compound & symmetry & system & measured & method & remark & result \\
\hline
Na5As2H & P4mm & gap: own, wavelength: 589, thickness: 500 & - & PBEsol with independent particles and PBEsol's gap, at long wavelengths & - & static refractive index in the independent-particle approximation 3.05; IPA birefringence Δn(0) in the static limit 0.391 \\
Cs2Nb3TcO12 & Pmn21 & - & - & r²SCAN & - & electronic part of the relative permittivity at the r²SCAN level 4.97 \\
Pt4Zn3Ge5 & P-43m & - & - & r²SCAN & - & ρ 10.55 g/cc; formation energy ΔEcp relative to the most competing phases 29 meV per atom; cohesive energy (E_coh) 4.25 eV/atom; DOS at EF 0.37 per eV per atom \\
tetragonal sodium tetrahydridoborate & P42/nmc & - & NaBH4 (Fm-3m): formation enthalpy = -183 kJ/mol, or -0.316 eV/atom (298 K) & r²SCAN & - & enthalpy of formation -0.4 eV/atom \\
ZrTe2Se & P21/m & - & - & r²SCAN+D4 & - & enthalpy of formation -1.0 eV/atom \\
Ca2ScAsO6 & P21/c & - & - & r²SCAN & - & low-frequency dielectric constant 19 \\
K2MnAsCl & P4/nmm & - & - & r²SCAN+rVV10 & or more & effective hole mass mh* along the direction of largest mass 50 mₑ \\
YPaH6 & Pm-3 & - & - & r²SCAN & - & ρ 7.55 g/cc; formation energy ΔEcp relative to the most competing phases 62 meV per atom; cohesive energy (E_coh) 3.57 eV/atom; DOS at EF 0.46 per eV per atom \\